Calculated properties

Within HISS, AgIn2SbTe2 [Cmc2_1] is found to have a theoretical Eg of 0.66 eV.

Within N12-SX, Ir at the Mg position in MgC2 [P4_2/mnm] (1 out of 16) is found to have a theoretical max. energy gap near EF of 2.464 eV, a theoretical HOMO-LUMO energy gap ΔEHL of 2.464 eV, a net spin magnetisation per cell of 1 μB and a largest local spin magnetic moment μ_spin of 0.821 μB.

Within HSE, Cu9Al2In [Immm] is found to have an average DOS within approximately ±0.4 eV of the Fermi level of 0.207 states/eV per atom.

Within HSE06+D3(BJ), a neutral Te-on-Nb antisite in NbTe5 [Cmcm] (supercell of 36 atoms, under niobium-rich conditions) (remark: doubtful: it includes the strain energy of another functional's geometry) is found to have a formation energy E_f of 3.00 eV.